DFT results

[rev-vdW-DF2] ScTe in P-6m2, hexagonal: electronic density of states near the Fermi level (within about 0.2 eV) = 1.382 states/eV per atom, Fermi-surface average of vF = 2.465 10⁵ m/s, ħω_p (directional average) = 3.480 eV, basal-plane Drude plasma energy ħω_p = 3.581 eV, c-axis unscreened plasma energy = 3.268 eV, directionally averaged resistivity–mean free path product = 12.20 10⁻¹⁶ Ω m²
[r2SCAN] MgAgPtZn in F-43m: theoretical band gap = 0.0 eV
[PBEsol] GaAl2P3 in I-4m2, tetragonal, P = 0.5 GPa: volume = 20 Å3/atom
[r2SCAN] Ba2MgS2Br2 in I4/mmm, tetragonal (remark: without LO-TO splitting): ω_max(Γ) = 365 cm⁻¹